Simulation summary

formula; space group; functional; ΔE_mix vs. Pm-3m MnPt3 and Pm-3m NiPt3 [meV atom⁻¹]; isotropic Poisson ratio (VRH); longitudinal wave velocity of the polycrystalline aggregate [km s⁻¹]; polycrystalline transverse sound velocity [km s⁻¹]; Debye temperature from elastic wave velocities [K]
Mn2NiPt9; P-3m1; GGA-PBEsol; 9.963; 0.321; 4.589; 2.355; 323.2